formula	space group	system	functional	remark	result
the gas-phase dissociative ionization e⁻ + VCpF → VCp⁺ + F + 2 e⁻	-	-	r²SCAN-D4//ωB97X-D3(BJ)	not checked against measurements	thermodynamic energy threshold E_thr at 0 K 12.37 eV
clean Mo(110) surface	-	band of the C-C stretch of CH bonded to two C and Ru (the lower in wavenumber of 2 such; one mode per cell) at the reacting site after the step RuCp2 → Ru(C5H5)* + C5H5*, computational cell 1.1 nm² in area	r²SCAN+rVV10	such values missed their lab check in r2SCAN+rVV10; the product may have lower forms	wave number (harmonic) 1131 cm⁻¹; harmonic wavenumber ν̃ of the deuterated analogue (D instead of H) 1073 cm⁻¹
bare, distorted (100) surface of cubic TaN	-	C atom (bonded to 3 H and C; one of 3 alike) of intact adsorbed dicobalt hexacarbonyl tert-butylacetylene, adsorption density 0.65 nm⁻²	r²SCAN ΔSCF on r²SCAN+rVV10 geometries	not checked against measurements; the thin slab distorts; the surface is metastable, as it has a lower form; a lower magnetic state wasn't used; partly dissociated, with a bond stretched by over 18%; the slab is probably too thin, so it may be 0.4 eV off	initial-state part of the C 1s shift (relative to C bonded to 3 H and C in gaseous CCTBA, after adding the adsorbate-free surface's work function) -1.32 eV
a-InGaZnO (In:Ga:Zn = 2:2:1)	-	O atom (neighbours Zn at 1.93 Å (which has 5 O), In at 2.13 Å (5 O), In at 2.23 Å (6 O), In at 2.61 Å (6 O)), melt-quench model no. 8, without defects, 1 eV smearing, energy calibration from the experimental ZnO peak position	r²SCAN with half a core hole	such values missed their lab check; a learned potential made the glass	O K-edge XAS peak position (5th of 6 peaks) 543.1 eV; O K-edge XAS peak position (6th of 6 peaks) 546.1 eV
amorphous SiO2 surface with 4.1 OH groups per nm²	-	band of the symmetric C-H stretch of CH3 bonded to N (2 modes per cell) at the reacting site before the step (O)2Hf(NEtMe)2* + H2O → (O)2Hf(NEtMe)(OH)* + HNEtMe (earlier: Hf(NEtMe)4 binds at O-H and loses NEtMe as HNEtMe, then the grafted group loses NEtMe as HNEtMe to another O-H), computational cell 1.5 nm² in area	rev-vdW-DF2	not checked against measurements; one small patch, and a learned potential made the glass	out-of-plane IR intensity per cell 130 km/mol
one Sc atom on suspended single-layer 1H-WSe2 with a vacancy cluster of one W plus three nearest-neighbour Se atoms, cut from the top face	-	-	rev-vdW-DF2 on r²SCAN+rVV10 geometries	not checked against measurements; leaving the opening costs more	out-of-plane diffusion barrier across the sheet from the top side, from the landing site 0.48 eV; through-sheet diffusion barrier from below, starting at the landing site 0.11 eV
reaction Ru(cymene)(tmm)* → Ru(tmm)* + cymene* on Ru(0001) precovered with 1.9 tmm per nm²	-	1.59 nm² cell, cymene: p-cymene, tmm: trimethylenemethane	RPBE//rev-vdW-DF2	DFT didn't follow the whole path; the reactant is unbound in this method, so this means little	energy barrier for the surface reaction from the adsorbed initial state 1.92 eV
3C-SiC	F-43m	B on Si's site next to C on Si's site, in its lowest form at each charge	HSE06	not checked against measurements	relaxation volume in charge state 0 -13.6 Å^3; lowest (most negative or least positive) strain derivative of the formation energy among defect orientations, (001) biaxial tension, q = 0 221 meV/%; (dE_f/dε_∥)_max over orientations, (001) biaxial strain, tension positive, q = 0 282 meV/%; minimum ∂E_form/∂ε over orientations, uniaxial tension along [110] with lateral relaxation, charge state 0 71 meV/%; dE_f/dε for uniaxial stress ∥ [110] (ε > 0 in tension, q = 0, max. over orientations) 179 meV/%